| crystal | symmetry | theory | remark | result |
|---|---|---|---|---|
| C4 Nb1 Ta2 Ti1 | R3m, No. 160 | PET-OMAD-S (machine-learned potential) | - | G$_{VRH}$ 155.5 GPa; VRH Young's modulus 393.2 GPa; elastic stiffness c11 474.1 GPa; elastic stiffness c12 159.4 GPa; elastic stiffness c13 199.0 GPa; elastic stiffness c33 435.8 GPa |
| As1 Co2 Ga1 | P2$_{1}$, No. 4 | SevenNet-l3i5 (machine-learned potential) | - | G$_{VRH}$ 41.22 GPa; VRH Young's modulus 113.5 GPa; Poisson's ratio from the Hill-averaged bulk and shear moduli 0.376; isotropic aggregate V$_{P}$ 4.902 km s⁻¹; aggregate shear-wave velocity V$_{S}$ 2.184 km s⁻¹; Debye temperature (elastic) 315.2 K |
| Cd4 Hg2 S3 Se3 | P3m1, No. 156 | PET-OMat-S (machine-learned potential) | - | G$_{VRH}$ 15.61 GPa; VRH Young's modulus 42.17 GPa; elastic stiffness c11 72.76 GPa; elastic stiffness c12 36.11 GPa; elastic stiffness c13 31.59 GPa; elastic stiffness c33 78.87 GPa |
| Fe3 Ru1 | Pm-3m, No. 221 | PET-OMat-S (machine-learned potential) | - | G$_{VRH}$ 105.9 GPa; VRH Young's modulus 243.7 GPa; highest zone-center phonon frequency of the computed cell 214.3 cm^-1; enthalpy of mixing ΔH$_{mix}$ with respect to pure Fm-3m ruthenium and Fm-3m iron 31.18 meV/atom; Poisson's ratio from the Hill-averaged bulk and shear moduli 0.150; isotropic aggregate V$_{P}$ 5.125 km s⁻¹ |
| Bi1 Na1 S1 Se1 | R3m, No. 160 | PET-OMat-S (machine-learned potential) | - | G$_{VRH}$ 22.26 GPa; VRH Young's modulus 55.78 GPa; elastic stiffness c11 76.66 GPa; elastic stiffness c12 23.12 GPa; elastic stiffness c13 21.79 GPa; elastic stiffness c33 55.64 GPa |
| Ge3 Si2 Sn1 | I-4m2, No. 119 | MACE-MPA-0 (machine-learned potential) | - | G$_{VRH}$ 28.15 GPa; VRH Young's modulus 73.62 GPa; elastic stiffness c11 106.8 GPa; elastic stiffness c12 35.69 GPa; elastic stiffness c13 50.70 GPa; elastic stiffness c33 86.41 GPa |
| In4PAs3 | Amm2 | SevenNet-l3i5 (machine-learned potential) | - | G$_{VRH}$ 23.77 GPa; VRH Young's modulus 61.50 GPa; Poisson's ratio from the Hill-averaged bulk and shear moduli 0.293; empirically predicted hardness H$_{V}$ 3.590 GPa; isotropic aggregate V$_{P}$ 3.977 km s⁻¹; aggregate shear-wave velocity V$_{S}$ 2.150 km s⁻¹ |
| Ga1 In1 Sb2 | P3m1, No. 156 | PBEsol+D3 | doubtful | G$_{VRH}$ 21.94 GPa; VRH Young's modulus 57.32 GPa; elastic stiffness c11 77.69 GPa; elastic stiffness c12 40.73 GPa; elastic stiffness c13 25.62 GPa; elastic stiffness c33 105.5 GPa |
| Ge1 Pt2 Si1 | P2$_{1}$/m, No. 11 | SevenNet-0 (machine-learned potential) | - | G$_{VRH}$ 12.36 GPa; VRH Young's modulus 35.83 GPa; Poisson's ratio from the Hill-averaged bulk and shear moduli 0.450; isotropic aggregate V$_{P}$ 3.296 km s⁻¹; aggregate shear-wave velocity V$_{S}$ 0.994 km s⁻¹; Debye temperature (elastic) 133.0 K |
| Al2 Cu1 Ni1 | P4/mmm, No. 123 | PET-OMat-S (machine-learned potential) | - | G$_{VRH}$ 55.80 GPa; VRH Young's modulus 147.4 GPa; elastic stiffness c11 170.1 GPa; elastic stiffness c12 123.2 GPa; elastic stiffness c13 121.1 GPa; elastic stiffness c33 163.2 GPa |
| Ga1 In3 Sb4 | Amm2, No. 38 | r2SCAN+D3(BJ) | - | G$_{VRH}$ 24.02 GPa; VRH Young's modulus 61.69 GPa; Poisson's ratio from the Hill-averaged bulk and shear moduli 0.284; empirically predicted hardness H$_{V}$ 3.626 GPa; isotropic aggregate V$_{P}$ 3.740 km s⁻¹; aggregate shear-wave velocity V$_{S}$ 2.053 km s⁻¹ |
| Cd6 Hg1 Mg5 S6 Te6 | P31m, No. 157 | PET-OMat-S+D3(BJ) (machine-learned potential) | - | G$_{VRH}$ 12.46 GPa; VRH Young's modulus 34.16 GPa; highest zone-center phonon frequency of the computed cell 303.0 cm^-1; enthalpy of mixing ΔH$_{mix}$ from the P3m1 end members CdHgSTe and CdMgSTe 13.79 meV/atom; Poisson's ratio from the Hill-averaged bulk and shear moduli 0.371; isotropic aggregate V$_{P}$ 3.597 km s⁻¹ |